Simulation summary

Calculations on Sr2Pd6SiP (R-3m) with r2SCAN meta-GGA yield an average interband dielectric loss factor ε″ over the 800–2500 nm band of 26. Calculations on Ba2IrZn (Amm2) with r2SCAN meta-GGA yield an average interband dielectric loss factor ε″ over the 800–2500 nm band of 19. Calculations on NbVRh (Imma) with r2SCAN meta-GGA yield an average interband dielectric loss factor ε″ over the 800–2500 nm band of 55. With r2SCAN meta-GGA, we obtain for Hf2ZnSi (P2_1/m) an average interband dielectric loss factor ε″ over the 800–2500 nm band of 23. With r2SCAN meta-GGA, we obtain for YFe2Si2 (I4/mmm) an average interband dielectric loss factor ε″ over the 800–2500 nm band of 27. With r2SCAN meta-GGA, we obtain for Zr8Ti (I4/mmm) an average interband dielectric loss factor ε″ over the 800–2500 nm band of 33. Calculations on Pd4AgB (Immm) with r2SCAN meta-GGA yield an average interband dielectric loss factor ε″ over the 800–2500 nm band of 51. Calculations on Sc5ZrNi6 (Cmmm) with r2SCAN meta-GGA yield an average interband dielectric loss factor ε″ over the 800–2500 nm band of 13.